We ran HSE06+D3(BJ) on trigonal hafnium niobium telluride (Hf₂NbTe₆) (#162) and found that its formation enthalpy is -0.79 eV atom⁻¹. When tetragonal cadmium platinum antimonide (CdPt₅Sb) (#123) is calculated with optB86b-vdW, the formation enthalpy is -0.23 eV atom⁻¹. When tetragonal potassium sodium mercury telluride (KNaHgTe₂) (#119) is calculated with r²SCAN, the formation enthalpy is -0.81 eV atom⁻¹. When TiTaMg2 (P4/mmm) is calculated with r²SCAN+rVV10, the formation enthalpy is 0.28 eV atom⁻¹. We ran GAM on orthorhombic Mo₂RuCu intermetallic (#65) and found that its formation enthalpy is 0.23 eV atom⁻¹. When trigonal ordered GaP₀.₇₅Sb₀.₂₅ (#156) is calculated with rMS-RPBEl, the formation enthalpy is -0.27 eV atom⁻¹. We ran WC on monoclinic titanium molybdenum nitride (Ti₂Mo₂N₃) (#12) (remark: doubtful: it includes the strain energy of another functional's geometry) and found that its formation enthalpy is -1.17 eV atom⁻¹. When monoclinic ordered Na₀.₅Li₁.₅BeTeS (#8) is calculated with HSE06, the formation enthalpy is -1.00 eV atom⁻¹. We ran optB86b-vdW on trigonal Hf₄Al₂CN (#164) and found that its formation enthalpy is -0.98 eV atom⁻¹. When orthorhombic SnPb₃Se₂Te₂ (#42) is calculated with PBEsol, the formation enthalpy is -0.40 eV atom⁻¹. We ran PET-MAD-S 1.6 (machine-learned potential) on orthorhombic Ru₃Al₅ intermetallic (#35) and found that its formation enthalpy is -0.45 eV atom⁻¹. When triclinic Hg₃As₂Br₂ (#2) is calculated with r²SCAN+D3(BJ), the formation enthalpy is -0.34 eV atom⁻¹.